DFT results

Compound  Case  Functional  Result
H-terminated Si(100)-(2×1) (one H per dimer atom)  etch step H2O2(g) → H2O (near the surface, with no covalent bond to it) + O (on the site's neighbour Si and the site's own Si), with the surface's Si-Si (the named bond) parted (the first reaction of H2O2 near the Si-Si back bond of (*Si)2(*SiH)Si(OH)), cell area 1.18 nm²  r2SCAN+rVV10  change in the cell's outward dipole (at the transition state, from the surface before the step) -0.11 e Å; change in the cell's outward dipole (with the products adsorbed, from the surface before the step) 0.10 e Å
low-cristobalite SiO<sub>2</sub>(101) carrying 4.9 single (Q³) SiOH groups per 100 Å²  reaction O-AlEt2* + OH → O-AlEt(CH2CH2)* + H2O (hydrogen abstraction by a radical; following O-H* + AlEt3 → O-AlEt2* + C2H6; the grafted Al is bonded to one O and one OH of the surface), cell area 1.63 nm²  r2SCAN+rVV10  change in the cell's outward dipole (after the step, with any gaseous product gone, from the surface before the step) -0.08 e Å
uncovered (10-10) surface of beta-phase Si<sub>3</sub>N<sub>4</sub>  etch step CH2F2(g) → CH2F (on 1 N) + F (on 1 Si), with the surface's N-Si parted (CH2F2 breaking its C-F bond), cell area 1.32 nm²  r2SCAN+rVV10  change in the cell's outward dipole (with the products adsorbed, from the surface before the step) 0.05 e Å
AlN(10-10) surface with one NH<sub>2</sub> bonded to each topmost Al atom and one H to each topmost N atom  reaction N-AlMeCl* + H → N-AlMe* + HCl (ligand's removal by a hydrogen atom; following N-H* + AlMe2Cl → N-AlMeCl* + CH4; the grafted Al is bonded to one N and one NH2 of the surface), cell area 0.93 nm²  r2SCAN+rVV10  change in the cell's outward dipole (after the step, with any gaseous product gone, from the surface before the step) 0.03 e Å